Crystal & Space group & System & Functional & Result \\
\hline
Sn₄Se₂STe & No. 65 & lattice fixed to that of Pb₄Se₂STe & PBEsol & lowest optical-branch frequency at the BZ center (negative for an imaginary mode) -62.62 cm^-1 \\
Y₅ScWO₁₂ & No. 1 & - & PBEsol & heat of formation -3.4 eV per atom \\